Fe₅Ir(010) slab (space group #65), thickness t = 13.0 Å by HSE06 (remark: doubtful: it includes the strain energy of another functional's geometry) -> γ_surf 1.99 J m-2
ScTiSnN(101̄0) slab (space group #186), thickness t = 13.7 Å by PBEsol -> γ_surf 2.04 J m-2
PBr₅(001) slab (space group #57), thickness t = 8.4 Å by HISS+SOC (remark: doubtful: it includes the strain energy of another functional's geometry) -> γ_surf 0.06 J m-2
SrRhGa₃(100) slab (space group #107), thickness t = 6.5 Å by HSEsol (remark: doubtful: it includes the strain energy of another functional's geometry) -> γ_surf 1.06 J m-2
SrSeO₃(001) slab (space group #11), thickness t = 12.5 Å by MACE-MPA-0 (machine-learned potential) -> γ_surf 0.26 J m-2
Pt2Cu (space group Cmcm), (001) surface, 9.7 Å film by rev-vdW-DF2 -> γ_surf 2.26 J m-2
CaIn₂Ir₄Ge₄(100) slab (space group #121), thickness t = 10.3 Å by r2SCAN+D3(BJ) -> γ_surf 2.25 J m-2
Ba4MgIn (space group P4/mmm), (110) surface, 9.0 Å film by r2SCAN+SOC -> γ_surf 0.40 J m-2
Mg₂AgGaS₄(100) slab (space group #121), thickness t = 5.7 Å by PBEsol -> γ_surf 0.85 J m-2
lacunar spinel V₄GeSe₈(001) slab, thickness t = 5.0 Å by PBEsol -> γ_surf 0.37 J m-2
ZrIn₃(100) slab (space group #139), thickness t = 4.2 Å by r²SCAN -> γ_surf 1.17 J m-2
YCuPb(101̄0) slab (space group #186), thickness t = 3.9 Å by r²SCAN -> γ_surf 1.22 J m-2
In₂Ga₂N₃As(010) slab (space group #8), thickness t = 6.8 Å by r²SCAN -> γ_surf 0.61 J m-2
Fe₇Ga₃(110) slab (space group #12), thickness t = 10.5 Å by PET-OMat-S (machine-learned potential) -> γ_surf 2.05 J m-2
orthorhombic GdCrO₃(100) slab, thickness t = 11.0 Å by rMS-RPBEl (remark: not the ground state; doubtful: it includes the strain energy of another functional's geometry) -> γ_surf 1.27 J m-2
ScRh₂Si₂(100) slab (space group #139), thickness t = 7.9 Å by LDA -> γ_surf 2.44 J m-2
InHBr(001) slab (space group #12), thickness t = 4.5 Å by rev-vdW-DF2 -> γ_surf 0.14 J m-2
IrPTe (space group Pmn21), (010) surface, 14.7 Å film by sX-LDA (remark: doubtful: it includes the strain energy of another functional's geometry) -> γ_surf 1.43 J m-2
AuCuSn₃(010) slab (space group #2), thickness t = 13.8 Å by PBEsol -> γ_surf 0.47 J m-2
Hg3STe2 (space group Imm2), (100) surface, 4.5 Å film by PET-OMat-S (machine-learned potential) -> γ_surf 0.07 J m-2
CsH(101̄0) slab (space group #194), thickness t = 18.6 Å by PET-OMAD-S+D3(BJ) (machine-learned potential) -> γ_surf 0.33 J m-2
LiCl₂(100) slab (space group #2), thickness t = 14.0 Å by SG4 (remark: doubtful: it includes the strain energy of another functional's geometry) -> γ_surf 0.09 J m-2
NpAl4 (space group Imma), (100) surface, 4.4 Å film by PET-OMat-S (machine-learned potential) (remark: not the ground state) -> γ_surf 1.20 J m-2
CaMgTaN₃(100) slab (space group #11), thickness t = 11.5 Å by vdW-DF2 (remark: doubtful: it includes the strain energy of another functional's geometry) -> γ_surf 2.14 J m-2
PtPd3 (space group I4/mmm), (100) surface, 3.9 Å film by PBEsol -> γ_surf 1.99 J m-2
SrAuP (space group Immm), (100) surface, 6.4 Å film by SOGGA (remark: doubtful: it includes the strain energy of another functional's geometry) -> γ_surf 1.03 J m-2
BaCuBi (space group I41md), (110) surface, 5.0 Å film by HISS (remark: doubtful: it includes the strain energy of another functional's geometry) -> γ_surf 0.52 J m-2
YHOSe (space group P21/m), (100) surface, 5.1 Å film by r2SCAN+D3(BJ)-ATM -> γ_surf 0.62 J m-2
YScN₂(101̄0) slab (space group #166), thickness t = 4.8 Å by PBEsol -> γ_surf 3.01 J m-2
LaPd2Sn2 (space group C2/m), (010) surface, 3.4 Å film by r2SCAN+SOC (remark: doubtful: it includes the strain energy of another functional's geometry) -> γ_surf 1.30 J m-2
IrRh₂CoAl₄(112̄0) slab (space group #166), thickness t = 10.4 Å by r²SCAN -> γ_surf 2.11 J m-2
Ti₃Ir₂Ge₃(101̄0) slab (space group #189), thickness t = 6.1 Å by SOGGA (remark: doubtful: it includes the strain energy of another functional's geometry) -> γ_surf 2.37 J m-2